| crystal | space group | case | functional | remark | result |
|---|---|---|---|---|---|
| hexagonal BN | - | substitutional O impurity at the N site, at the measured lattice, charge 0, spin 1/2, about Cs symmetry, nucleus: N with 3 B at 1.43 to 1.46 Å, 2.91 Å from the atom with the most spin, mean of 2 alike | DD-PBE0 on HSE06 geometries | - | ¹⁴N isotropic hyperfine coupling constant 0.74 MHz; nitrogen-14 anisotropic hyperfine parameter (A∥ − a)/2 0.13 MHz; C$_{Q}$(¹⁴N) 0.35 MHz; Voronoi spin population of the atom 0.003 electrons |
| amorphous In-Zn oxide (In:Zn = 1:3) | - | In atom (bonded to 5 O; 3.80 Å from the defect) at an O vacancy holding one H (charge -1; as H on metal; the missing O was bonded to 1 In and 3 Zn; nearest metals Zn at 1.5 Å, Zn at 2.0 Å, Zn at 2.1 Å, In at 2.1 Å and In at 3.5 Å) | r²SCAN | such values missed their lab check, which had only other elements; a learned potential made the glass; it may ionize in a larger cell; metals trap two of the electrons, and in HSE06 such forms are almost never as stable as charge +1 | ¹¹⁵In nuclear quadrupole coupling constant (C_Q) 228 MHz; quadrupolar asymmetry parameter η$_{Q}$ 0.89 |
| tetragonal TaGa$_{3}$ | I4/mmm, no. 139 | r2SCAN-optimized geometry | r²SCAN+SOC | - | areal ballistic conductance for transport normal to the (001) plane 0.126 ×10¹⁵ S/m²; areal ballistic conductance for transport normal to the (100) plane 0.134 ×10¹⁵ S/m²; areal ballistic conductance for transport normal to the (110) plane 0.129 ×10¹⁵ S/m²; areal ballistic conductance for transport normal to the (101) plane 0.136 ×10¹⁵ S/m²; areal ballistic conductance for transport normal to the (111) plane 0.131 ×10¹⁵ S/m² |
| interstitial O in amorphous Ga-Zn oxide (Ga:Zn = 1:2) | - | at a site where it rests at charge 0 as a peroxide ion, with O bonded to Zn at 1.97 Å, Ga at 2.21 Å, Zn at 2.24 Å, and O bonded to Zn at 1.93 Å, Zn at 2.00 Å | HISS | a learned potential made the glass; not checked against measurements, and a related check on crystals missed; one site in one model; includes a lasting rearrangement of the glass | (0/−2) level's depth below the conduction band minimum 1.57 eV; (0/−2) level relative to the valence band maximum 2.13 eV |
| hexagonal GaN | - | substitutional Li impurity at the Ga site neighboring Li at an interstitial site, charge -1, Cs symmetry, local vibrational mode: the 5th highest of 9 found about its light atoms, in a phonon gap | r²SCAN | its lab check passed, but had no case like this; further local modes may be missing | isotope shift of the harmonic wavenumber (⁶Li in place of ⁷Li at both of the defect's Li) 8.6 cm-1 |
| cubic Ni$_{3}$Si | Pm-3m, no. 221 | N at an interstitial site, lowest-energy site, N coordinated by 6 Ni, relative to gas-phase N$_{2}$ | PBEsol on rescaled r²SCAN geometries | not checked against measurements | solution energy E$_{sol}$ excluding zero-point energy 1.64 eV; E$_{sol}$ incl. r2SCAN ZPE 1.70 eV |
| adsorbed AlI$_{2}$ on Al-terminated RuAl(100) | - | - | RPBE//rev-vdW-DF2 | the same calculation in rev-vdW-DF2 missed its lab check | ΔE$_{f}$ (vs. Al(s), HI(g), H$_{2}$(g)) -2.59 eV |
| amorphous HfO$_{2}$ surface with an OH density of 6.7 nm⁻² | - | reaction O-H* + Ru(C6H6)(chd) → O-Ru(chd)(C6H6·H)* (Ru(C6H6)(chd) = (benzene)(1,3-cyclohexadiene)ruthenium), slab cell with a surface area of 1.19 nm² | optB88-vdW//r²SCAN+rVV10 | r2SCAN+rVV10 missed its lab check on barriers; a lower path may exist; one patch of a glass that a learned potential made | activation energy E$_{a}$ referenced to the adsorbed state 1.81 eV; TS energy relative to separated reactants 0.47 eV |